r2SCAN with half a core hole run on amorphous InGaZnO4 with a low mass density of 5.53 g cm⁻³, random O atom, without defects (remark: such values missed their lab check; a learned potential made the glass) finished: scatter (1σ) of the centroid of the O K-edge absorption (over 32 sites) = 0.24 eV, centroid of the O K-edge absorption (over 528 to 548 eV, with 1 eV broadening, calibrated to ZnO's measured peak, mean over the 4 sites where it's bonded to 2 In and 1 Ga) = 538.77 eV, centroid of the O K-edge absorption (over 528 to 548 eV, with 1 eV broadening, calibrated to ZnO's measured peak, mean over the 3 sites where it's bonded to 2 In, 1 Ga and 1 Zn) = 538.70 eV, centroid of the O K-edge absorption (over 528 to 548 eV, with 1 eV broadening, calibrated to ZnO's measured peak, mean over the 3 sites where it's bonded to 2 In and 2 Zn) = 538.53 eV, centroid of the O K-edge absorption (over 528 to 548 eV, with 1 eV broadening, calibrated to ZnO's measured peak, mean over the 8 sites where it's bonded to 1 In, 1 Ga and 1 Zn) = 538.87 eV, centroid of the O K-edge absorption (over 528 to 548 eV, with 1 eV broadening, calibrated to ZnO's measured peak, mean over the 3 sites where it's bonded to 1 In, 1 Ga and 2 Zn) = 539.01 eV
r2SCAN with a full core hole run on amorphous oxide with a metal composition of In:Ga:Zn = 1:3:6, random O atom, without defects (remark: such values missed their lab check; a learned potential made the glass) finished: scatter (1σ) of the centroid of the O K-edge absorption (over 32 sites) = 0.17 eV, centroid of the O K-edge absorption (over 528 to 548 eV, with 1 eV broadening, calibrated to ZnO's measured peak, mean over the 4 sites where it's bonded to 2 Ga and 1 Zn) = 538.66 eV, centroid of the O K-edge absorption (over 528 to 548 eV, with 1 eV broadening, calibrated to ZnO's measured peak, mean over the 3 sites where it's bonded to 1 Ga and 2 Zn) = 538.76 eV, centroid of the O K-edge absorption (over 528 to 548 eV, with 1 eV broadening, calibrated to ZnO's measured peak, mean over the 5 sites where it's bonded to 1 Ga and 3 Zn) = 538.64 eV, centroid of the O K-edge absorption (over 528 to 548 eV, with 1 eV broadening, calibrated to ZnO's measured peak, mean over the 6 sites where it's bonded to 1 In, 1 Ga and 2 Zn) = 538.54 eV, centroid of the O K-edge absorption (over 528 to 548 eV, with 1 eV broadening, calibrated to ZnO's measured peak, mean over the 3 sites where it's bonded to 1 In and 3 Zn) = 538.73 eV